DFT results

Q: What does DFT-HSE06 give for In_Hf defect near the interface between amorphous HfO2 and the amorphous In3GaZn2O8 beneath it (2.1 Å into the amorphous HfO2 from interface 2, at a site bonded to 7 O) (remark: one site in one model; a metastable level; the glass itself may hold the carrier; this method missed its lab check; includes rebonding)?
A: The ε_vert(0→-1) − E_VBM(a-In3GaZn2O8) is 2.47 eV, the relaxation energy after the vertical transition from charge 0 to -1 is 1.73 eV and the 1D configuration coordinate offset ΔQ, charge states 0/-1 is 7.2 amu^½ Å.